First-principles data

| crystal | system | functional | remark | C_Q(⁶⁷Zn) [MHz] | quadrupolar asymmetry parameter η_Q |
|---|---|---|---|---|---|
| a-InGaZnO4 cooled at a rate of 270 × 10¹² K/s | Zn atom (bonded to 4 O at 1.91 to 2.11 Å), defect-free quenched configuration #5 | r2SCAN | such values missed their lab check; a learned potential made the glass | 24.1 | 0.43 |